DFT results

γ-Ge3N4 (Fd-3m), (100) surface, another cut by r2SCAN+rVV10 -> specific surface energy 2.55 J m⁻²